Simulation summary

1. O vacancy near the amorphous HfO<sub>2</sub>/amorphous In<sub>2</sub>O<sub>3</sub> interface, 1.6 Å into the amorphous In2O3 from interface 2, total charge 0, reaction: the O vacancy + H2 → 2 H on its cations: HISS (remark: one path at one site in one model; may include a change elsewhere in the stack; not checked against measurements) energy of the transition state with respect to the neutral site plus free H<sub>2</sub> 1.62 eV, FS energy referenced to the separated reactants, neutral site and gas-phase H<sub>2</sub> 0.54 eV
2. regular Al-Sn bond near the interface of amorphous Al2O3 on SnO(001), 0.7 Å into the SnO from interface 1, total charge 0, reaction: Al-Sn + H2 → Al-H + H-Sn: HISS (remark: one path at one site in one model; not checked against measurements) energy of the transition state with respect to the neutral site plus free H<sub>2</sub> 2.75 eV, FS energy referenced to the separated reactants, neutral site and gas-phase H<sub>2</sub> 2.34 eV
3. model 2 of the a-SiO<sub>2</sub>/a-InGaZnO<sub>4</sub> interface with a nearby oxygen vacancy, 0.5 Å into the amorphous InGaZnO4 from interface 2, total charge 0, reaction: among the atoms of the O vacancy + H2, a step that breaks In-Si, Zn-O and H-H and forms In-O, In-O, In-O, In-H, Zn-O, Zn-O and Si-H: r²SCAN (remark: one path at one site in one model; a more direct path may be much lower; not checked against measurements) energy of the transition state with respect to the neutral site plus free H<sub>2</sub> 1.51 eV
4. O vacancy near the amorphous Al<sub>2</sub>O<sub>3</sub>/amorphous In<sub>3</sub>GaZn<sub>2</sub>O<sub>8</sub> interface, 2.6 Å into the amorphous In3GaZn2O8 from interface 1, total charge 0, reaction: the O vacancy + H2 → 2 H on its cations: r2SCAN+rVV10 (remark: one path at one site in one model; not checked against measurements) energy of the transition state with respect to the neutral site plus free H<sub>2</sub> 1.30 eV, FS energy referenced to the separated reactants, neutral site and gas-phase H<sub>2</sub> 0.41 eV
5. vacant O site near the interface of amorphous Al<sub>2</sub>O<sub>3</sub> on bixbyite-phase In<sub>2</sub>O<sub>3</sub>(001), 0.1 Å into the bixbyite In2O3 from interface 2, total charge 0, reaction: the O vacancy + H2 → 2 H on its cations: HSE (remark: one path at one site in one model; may include a change elsewhere in the stack; more than one step, with one saddle converged; not checked against measurements) energy of the transition state with respect to the neutral site plus free H<sub>2</sub> 2.13 eV
6. an O vacancy near the interface of amorphous HfO2 on amorphous SiO2, 2.0 Å into the amorphous HfO2 from interface 1, total charge 0, reaction: among the atoms of the O vacancy + H2, a step that breaks Hf-H, Hf-O, Hf-H, Hf-O, Hf-O and Hf-H and forms Hf-O, Hf-H, Hf-O, Hf-O, Hf-O, Hf-O, Hf-H, Hf-H and O-Si: r2SCAN+rVV10 (remark: one path at one site in one model; a more direct path may be much lower; may include a change elsewhere in the stack; a doubtful saddle; no saddle lies above both ends; not checked against measurements) energy of the transition state with respect to the neutral site plus free H<sub>2</sub> 0.08 eV
7. oxygen vacancy (V_O) in the vicinity of the β-Ga<sub>2</sub>O<sub>3</sub>(-201)/amorphous Al<sub>2</sub>O<sub>3</sub> interface, 6.0 Å into the β-Ga2O3 from interface 1, total charge 0, reaction: the O vacancy + H2 → 2 H on its cations: HISS (remark: one path at one site in one model; the H2 is bound to the site; not checked against measurements) energy of the transition state with respect to the neutral site plus free H<sub>2</sub> 2.78 eV, FS energy referenced to the separated reactants, neutral site and gas-phase H<sub>2</sub> 0.65 eV
8. O vacancy in the near-interface region of SiO<sub>2</sub> on strained Si<sub>0.5</sub>Ge<sub>0.5</sub>(001) (matched to Si), 0.9 Å into the Si0.5Ge0.5 from interface 1, total charge 0, reaction: Si-Si + H2 → Si-H + H-Si: r2SCAN+rVV10 (remark: one path at one site in one model; not checked against measurements) energy of the transition state with respect to the neutral site plus free H<sub>2</sub> 1.48 eV, FS energy referenced to the separated reactants, neutral site and gas-phase H<sub>2</sub> -0.55 eV
9. regular Si-O bond near the interface of HfO2/SiO2 on Si0.75Ge0.25(001) strained to Si, 0.5 Å into the amorphous SiO2 from interface 1, the upper (001) face of Si0.75Ge0.25 against SiO2, total charge 0, reaction: Si-O + H2 → Si-H + H-O: r2SCAN+rVV10 (remark: one path at one site in one model; may include a change elsewhere in the stack; not checked against measurements) energy of the transition state with respect to the neutral site plus free H<sub>2</sub> 1.93 eV, FS energy referenced to the separated reactants, neutral site and gas-phase H<sub>2</sub> 1.08 eV
10. O vacancy near the amorphous ZrO<sub>2</sub>/amorphous SiO<sub>2</sub> interface, 0.3 Å into the amorphous ZrO2 from interface 1, total charge 0, reaction: the O vacancy + H2 → 2 H on its cations: r2SCAN+rVV10 (remark: one path at one site in one model; the H2 is bound to the site; may include a change elsewhere in the stack; not checked against measurements) energy of the transition state with respect to the neutral site plus free H<sub>2</sub> 0.48 eV, FS energy referenced to the separated reactants, neutral site and gas-phase H<sub>2</sub> -0.81 eV
11. O vacancy near the amorphous HfO<sub>2</sub>/amorphous In<sub>3</sub>GaZn<sub>2</sub>O<sub>8</sub> interface, 0.5 Å into the amorphous In3GaZn2O8 from interface 2, total charge 0, reaction: the O vacancy + H2 → 2 H on its cations: HSE (remark: one path at one site in one model; may include a change elsewhere in the stack; not checked against measurements) energy of the transition state with respect to the neutral site plus free H<sub>2</sub> 1.90 eV, FS energy referenced to the separated reactants, neutral site and gas-phase H<sub>2</sub> 0.72 eV
12. regular Al–O bond near the interface between amorphous Al<sub>2</sub>O<sub>3</sub> and amorphous HfO<sub>2</sub> on top of it, 0.3 Å into the amorphous Al2O3 from interface 2, total charge 0, reaction: among the atoms of Al-O + H2, a step that breaks H-H and forms Hf-H, Hf-H and O-H: r²SCAN (remark: one path at one site in one model; a more direct path may be much lower; not checked against measurements) energy of the transition state with respect to the neutral site plus free H<sub>2</sub> 2.02 eV
13. a regular Si-N bond near the interface of nitrided SiO2 on Si(001), 1.5 Å into the amorphous SiO2 from interface 1, total charge 0, reaction: Si-N + H2 → Si-H + H-N: HISS (remark: one path at one site in one model; may include a change elsewhere in the stack; not checked against measurements) energy of the transition state with respect to the neutral site plus free H<sub>2</sub> 2.54 eV, FS energy referenced to the separated reactants, neutral site and gas-phase H<sub>2</sub> 0.40 eV
14. a regular Ga-O bond near the interface of amorphous HfO2 on amorphous InGaZnO4, 1.4 Å into the amorphous InGaZnO4 from interface 1, total charge 0, reaction: among the atoms of Ga-O + H2, a step that breaks Ga-H, Ga-H and O-H and forms Ga-H, Ga-H and O-H: HISS (remark: one path at one site in one model; a more direct path may be much lower; not checked against measurements) energy of the transition state with respect to the neutral site plus free H<sub>2</sub> 1.75 eV
15. O vacancy near the amorphous Al<sub>2</sub>O<sub>3</sub>/amorphous InGa<sub>3</sub>Zn<sub>2</sub>O<sub>8</sub> interface, 5.1 Å into the amorphous Al2O3 from interface 2, total charge 0, reaction: the O vacancy + H2 → 2 H on its cations: RPBE (remark: one path at one site in one model; not checked against measurements) energy of the transition state with respect to the neutral site plus free H<sub>2</sub> 1.87 eV, FS energy referenced to the separated reactants, neutral site and gas-phase H<sub>2</sub> 0.49 eV